First-principles data

Within HSE, Ag2MnF6 (silver manganese fluoride) in C2/m is found to have a largest magnitude of the magnetisation integrated over one Mn-centred atomic sphere of 2.58 Bohr magnetons.

Within r²SCAN, LaPd2As2 (lanthanum palladium arsenide) in P4/nmm is found to have a mean atomic volume of 19.7 Å³ per atom.

Within r²SCAN, Mg2PdAu6 in C2/m is found to have a shortest Mg–Pd bond length of 2.78 angstrom, an Au–Au nearest-neighbor distance of 2.79 angstrom and a shortest Mg–Au bond length of 2.80 angstrom.

AcPtI (actinium platinum iodide) in P-3m1 was studied in HSE, where its calculated smallest direct gap equals 1.17 eV, its bandgap calculated with spin–orbit coupling (SOC) equals 0.90 eV and its calculated minimum direct band gap with spin-orbit coupling equals 1.13 eV.